Computed values

Pt3 S4 Se4 Zr1 [P2/m, no. 10] was studied in LDA (remark: doubtful: the gap is so narrow that the bands may be crossed or inverted), where its computed band gap equals 0.0 eV.